Calculated properties

r²SCAN gives GeSe (germanium selenide) (space group #194) a DOS near EF (about ±0.2 eV) of 0.129 states/eV per atom.

r²SCAN predicts that Fe2Co2Al3Si (space group #123) (+2% [001] uniaxial strain) has a DOS near EF (about ±0.2 eV) of 0.602 states/eV per atom, a spin polarization near EF of -37.42 % and a highest spin magnetic moment among all atomic sites of 0.537 Bohr magnetons.